Computed values

We ran r2SCAN+rVV10 on the band of the torsion of OH bonded to Al (6 modes per cell) on AlN(10-10) with 1 ML OH atop surface Al and 1 ML H atop surface N (one per site) (cell covering 0.9 square nanometres) (remark: not checked against measurements; less sure, as it couples to atoms that were held) and found that its infrared intensity (per cell, field normal to the surface) is 15 km/mol.
When Ta(N(CH$_{3}$)$_{2}$)3(ad) → Ta(N(CH$_{3}$)$_{2}$)2(ad) + N(CH$_{3}$)$_{2}$(ad) on TaSi$_{2}$(10-12) (Si-terminated) is calculated with harmonic transition-state theory on rev-vdW-DF2 (remark: this method missed its lab check on barriers; the barrier may be too low, as DFT didn't follow the whole path), the log10 of the forward rate constant in s⁻¹ (200 °C) is 8.7, the log10 of the forward rate constant in s⁻¹ (300 °C) is 9.5, the log10 of the forward rate constant in s⁻¹ (400 °C) is 10.1 and the log10 of the backward rate constant in s⁻¹ (300 °C, per site at unit coverages) is 6.1.
When dissociative electron attachment to gas-phase AsH$_{2}$(SiH$_{3}$) forming SiH$_{3}$⁻ and AsH$_{2}$ is calculated with ωB97M-V//ωB97X-D3(BJ) (remark: not checked against measurements), the thermochemical threshold energy at 0 K is 1.32 eV.
When a proton bound to O at the 180° domain wall on (010) in polar orthorhombic (Pca21) ZrO2 (with the tetragonal pattern kept and the polar layers in register, charge +1, defect at (0.25, 0.25, 0.25) of the non-polar parent's cell, 4-fold O site, one defect per 54 Å² of wall, wall moving with oxygen staying in its cation tetrahedron) is calculated with r2SCAN on r2SCAN+rVV10 geometries (remark: not checked against measurements; the proton changes its anion as the wall passes; a lower form on the path isn't counted; a well on the path isn't counted; uncorrected for its images' field, which can attract the wall; the defect changes its form as the wall passes), the barrier for the wall to step through the defect (easier direction) is 0.682 eV and the barrier for the wall to step through the defect (harder direction) is 0.683 eV.
We ran ωB97M-V/SMD//B3LYP-D4 on the aqueous cleavage of the B-O bond of B(OH)2-OPO(OH)2 (a cluster model of borophosphosilicate glass) by HF with H3O⁺ (associative reaction path, 1 M etchant as a preformed complex, 3 added explicit waters) (remark: this method missed its lab check; the change with temperature is unreliable) and found that its Gibbs energy barrier at 80 °C (largest rise from the reactants or any minimum reached first) is 42.7 kJ/mol and its log10 of the Eyring rate per bond in s⁻¹ (80 °C, 1 mol/L of preassociated etchant) is 6.6.
When a free-standing (112) film of 8 cation layers cut from tetragonal (P42/nmc) Hf0.5Zr0.5O2 (indexed on a 3.6 × 3.6 × 5.2 Å cell, Hf and Zr in alternate planes, with 1 × (O replaced by 2 F) on each face per 37 Å² cell) is calculated with HSE06 on r2SCAN+rVV10 geometries (remark: not checked against measurements; the film left that phase as it relaxed, and what it became depends on the search; the k-mesh can miss a band edge), the ionisation energy (mean of both faces) is 8.98 eV, the electron affinity (mean of both faces) is 3.38 eV and the calculated band gap (counting any surface states) is 5.6 eV.
We ran LAK on r2SCAN geometries on an In atom (bonded to 5 O; 3.67 Å from the defect) at interstitial H (charge -1; as a hydroxyl; nearest metals In at 2.4 Å, In at 2.5 Å, Ga at 2.9 Å, Ga at 2.9 Å and In at 3.1 Å) in amorphous In-Ga-Zn oxide (In:Ga:Zn = 4:2:3) (remark: such values missed their lab check, which had only other elements; a learned potential made the glass; it may ionize in a larger cell; metals trap two of the electrons, and in HSE06 such forms are almost never as stable as charge +1; includes a lasting rearrangement of the glass) and found that its quadrupole coupling C_Q of ¹¹⁵In is 114 MHz.
When an O atom (neighbours Zn at 1.84 Å (which has 4 O), In at 2.04 Å (5 O), In at 2.05 Å (5 O)) in amorphous InGaZnO4 of low density (4.75 g/cm³) (defect-free, quenched sample 1, 1 eV broadening, energy scale calibrated to ZnO's measured peak) is calculated with r2SCAN with a full core hole (remark: such values missed their lab check; a learned potential made the glass), the peak energy of the O K-edge absorption (5th of 5 peaks) is 545.6 eV.